a single Ru adatom on Mo(211) by transition-state theory on RPBE with r2SCAN+rVV10's prefactor (remark: the same calculation in r2SCAN+rVV10 missed its lab check on barriers) -> rate per path of hopping in the second easiest direction (25 °C) 1.5e-15 s⁻¹, rate per path of hopping in the second easiest direction (100 °C) 4.1e-10 s⁻¹, rate per path of hopping in the second easiest direction (250 °C) 0.00064 s⁻¹, rate per path of hopping in the second easiest direction (400 °C) 1.8 s⁻¹
individual Au atom on an uncovered GaN(10-10) substrate by transition-state theory on PBEsol with r2SCAN+rVV10's prefactor (remark: the same calculation in r2SCAN+rVV10 missed its lab check on barriers) -> rate per path of hopping in the second easiest direction (25 °C) 2.8 s⁻¹, rate per path of hopping in the second easiest direction (100 °C) 770 s⁻¹, rate per path of hopping in the second easiest direction (250 °C) 470000 s⁻¹, rate per path of hopping in the second easiest direction (400 °C) 1.6e+07 s⁻¹
a single Cu adatom on Cu(110) by transition-state theory on r2SCAN+rVV10 (remark: this method missed its lab check on barriers) -> rate per path of hopping in the second easiest direction (25 °C) 6.4e-11 s⁻¹, rate per path of hopping in the second easiest direction (100 °C) 2.4e-06 s⁻¹, rate per path of hopping in the second easiest direction (250 °C) 0.39 s⁻¹, rate per path of hopping in the second easiest direction (400 °C) 300 s⁻¹
single Ni adatom on clean tetragonal W2N(001) (β-Mo2N structure) by transition-state theory on rev-vdW-DF2 (remark: the same calculation in r2SCAN+rVV10 missed its lab check on barriers; the adatom is metastable, as it's lower once it enters or rearranges the surface; the surface is metastable, as it has a lower form) -> rate per path of hopping in the second easiest direction (25 °C) 3.3e-07 s⁻¹, rate per path of hopping in the second easiest direction (100 °C) 0.0019 s⁻¹, rate per path of hopping in the second easiest direction (250 °C) 38 s⁻¹, rate per path of hopping in the second easiest direction (400 °C) 9100 s⁻¹
individual Ti atom on an uncovered AlN(10-10) substrate by transition-state theory on rev-vdW-DF2 with r2SCAN+rVV10's prefactor (remark: the same calculation in r2SCAN+rVV10 missed its lab check on barriers; the adatom is metastable, as it's lower once it enters or rearranges the surface; assumes that the spin changes freely along the path) -> rate per path of hopping in the second easiest direction (25 °C) 1e-31 s⁻¹, rate per path of hopping in the second easiest direction (100 °C) 8.2e-23 s⁻¹, rate per path of hopping in the second easiest direction (250 °C) 1.1e-12 s⁻¹, rate per path of hopping in the second easiest direction (400 °C) 4.9e-07 s⁻¹
Ir/Ru(10-10) (single adatom) by transition-state theory on PBEsol (remark: the same calculation in r2SCAN+rVV10 missed its lab check on barriers) -> rate per path of hopping in the second easiest direction (25 °C) 6.3e-12 s⁻¹, rate per path of hopping in the second easiest direction (100 °C) 3.2e-07 s⁻¹, rate per path of hopping in the second easiest direction (250 °C) 0.072 s⁻¹, rate per path of hopping in the second easiest direction (400 °C) 68 s⁻¹
Rh/W(211) (single adatom) by transition-state theory on RPBE with PBEsol's prefactor (remark: the same calculation in r2SCAN+rVV10 missed its lab check on barriers) -> rate per path of hopping in the second easiest direction (25 °C) 1.1e-09 s⁻¹, rate per path of hopping in the second easiest direction (100 °C) 1.9e-05 s⁻¹, rate per path of hopping in the second easiest direction (250 °C) 1.3 s⁻¹, rate per path of hopping in the second easiest direction (400 °C) 620 s⁻¹
one Ni adatom on Cl/Si(100)-(2×1) with Cl–Si–Si–Cl dimers by transition-state theory on rev-vdW-DF2 with r2SCAN+rVV10's prefactor (remark: the same calculation in r2SCAN+rVV10 missed its lab check on barriers; it lies within the top layers, so is no ordinary adatom) -> rate per path of hopping in the second easiest direction (25 °C) 3.7e-07 s⁻¹, rate per path of hopping in the second easiest direction (100 °C) 0.0027 s⁻¹, rate per path of hopping in the second easiest direction (250 °C) 67 s⁻¹, rate per path of hopping in the second easiest direction (400 °C) 18000 s⁻¹
adsorbed Zn monomer on clean ZrO2(-111) (monoclinic phase) by transition-state theory on r2SCAN+rVV10 (remark: this method missed its lab check on barriers; the prefactor is assumed, and may be tenfold off) -> rate per path of hopping in the second easiest direction (25 °C) 2.4e+08 s⁻¹, rate per path of hopping in the second easiest direction (100 °C) 2.3e+09 s⁻¹, rate per path of hopping in the second easiest direction (250 °C) 3e+10 s⁻¹, rate per path of hopping in the second easiest direction (400 °C) 1.3e+11 s⁻¹
single Zn adatom on bare α-quartz SiO2(0001), closed by siloxane bridges by transition-state theory on rev-vdW-DF2 (remark: the same calculation in r2SCAN+rVV10 missed its lab check on barriers; the prefactor is assumed, and may be tenfold off; only a scale, as the barrier is under 3 kT) -> rate per path of hopping in the second easiest direction (25 °C) 3.1e+12 s⁻¹, rate per path of hopping in the second easiest direction (100 °C) 4.4e+12 s⁻¹, rate per path of hopping in the second easiest direction (250 °C) 7.3e+12 s⁻¹, rate per path of hopping in the second easiest direction (400 °C) 1e+13 s⁻¹
Cu/Al(110) (single adatom) by transition-state theory on r2SCAN+rVV10 (remark: this method missed its lab check on barriers; the adatom is metastable, as it's lower once it enters or rearranges the surface) -> rate per path of hopping in the second easiest direction (25 °C) 1.2e-10 s⁻¹, rate per path of hopping in the second easiest direction (100 °C) 4.1e-06 s⁻¹, rate per path of hopping in the second easiest direction (250 °C) 0.61 s⁻¹, rate per path of hopping in the second easiest direction (400 °C) 450 s⁻¹